Simulation summary

hybrid DFT (HSE06) predicts that oxygen vacancy with incorporated hydrogen near the interface of amorphous SiO2 on amorphous InGaZnO4, model 2 (d_int = 1.7 Å (in a-SiO2, from interface #1)) (remark: one site in one model; includes a wider rearrangement of the stack; the passivant doesn't stay bonded at the defect; binding against interstitial H probably comes from the glass's unlike sites, not an attraction; an unsure charge correction; not checked against measurements) has a binding energy (positive if bound) relative to interstitial H 5.0 Å into the amorphous SiO2 (Fermi level at mid-gap of amorphous InGaZnO4) of 1.54 eV.